Computed values

| Crystal | Space group | System | Theory | Remark | Result |
|---|---|---|---|---|---|
| CuCoV | Imm2 | - | r²SCAN+rVV10 | - | electronic DOS g(E$_F$) 0.679 states/eV per atom; average band velocity magnitude at E$_F$ 3.454 10⁵ m/s |
| Al$_2$InScO$_6$ | R3 | Zn incorporated on the Al sublattice (Zn$_{\mathrm{Al}}$) (site 1 of 2), 1 in 8 | PBEsol | - | net spin magnetization integrated over the cell 1 μB; maximum atom-resolved spin moment 0.110 μB |
| NiPtCoFe$_3$ | Amm2 | (010) face, 7.4 Å film | r2SCAN | - | electronic density of states near the Fermi level (within about 0.2 eV) 0.858 states/eV per atom; DOS spin polarization near E$_F$ -65.99 %; maximum atom-resolved spin moment 3.256 μB |
| Sn2S3Se | P3m1 | As substituting for Se, 1 in 4 | r²SCAN+D3(BJ) | doubtful: it includes the strain energy of another functional's geometry | energy of substitution 1.8 eV |
| NbPS | Immm | - | PBE | doubtful | electronic density of states near the Fermi level (within about 0.4 eV) 0.517 states/eV per atom |
| Li2NbBiO6 | R-3 | (11-20) surface, 7.8 Å film | HSE06@PBE | - | ionization energy 8.3 eV |
| Sb$_2$As$_2$P$_3$I$_3$ | - | free-standing 2D crystal | PBEsol | doubtful | CBM depth below vacuum 5.0 eV |
| NbTa$_2$C$_3$ | Immm | (001) face, 4.7 Å film | PBE | - | E$_{vac}$ − E$_F$ 4.2 eV |